TlHgPS4 (P21/m) by r2SCAN+rVV10 => calculated bandgap 1.4 eV
HgSe₁₋ₓTeₓ (x = 0.119) (P3₂21, No. 154), randomly substituted solid solution by HSE06 => calculated bandgap 1.3 eV
cubic Al₃Ge (Pm3̄m, No. 221) by r2SCAN => calculated bandgap 0.0 eV
PbₓZn₁₋ₓSe (x = 0.756) (Fm3̄m, No. 225), randomly substituted solid solution by HSE06 (remark: The cell didn't keep the structure that is given, since its atoms moved up to 1.0 Å from their sites, so its values are those of a distorted form) => calculated bandgap 1.4 eV
tetragonal La₂MgCu₂ (P4/mbm, No. 127) by r2SCAN => calculated bandgap 0.0 eV
HgSe₁₋ₓTeₓ (x = 0.5) (P3₂21, No. 154), randomly substituted solid solution by HSE06 => calculated bandgap 1.1 eV
Bi₂S₀.₃₁₂Se₂.₆₈₈ (Pnma, No. 62), randomly substituted solid solution by HSE06 => calculated bandgap 1.6 eV
Sc₃.₇₅As₀.₂₅C₃ (I4̄3d, No. 220), randomly substituted solid solution by HSE06 => calculated bandgap 1.2 eV
K2NaH2IO6·4H2O (P-1) by r2SCAN+rVV10 => calculated bandgap 3.5 eV
In0.489Al0.511As (F-43m), random alloy by HSE06 => calculated bandgap 1.6 eV
Ta3Mo3N4 (P4mm) by r2SCAN => calculated bandgap 0.0 eV
orthorhombic Ba₂LaCu₂CoO₇ (Pmmm, No. 47) by r2SCAN => calculated bandgap 0.0 eV